SrSbSe3 in P212121 by r2SCAN+rVV10 => average Sr Bader charge 1.51 e, average Sb Bader charge 0.99 e, average Se Bader charge -0.83 e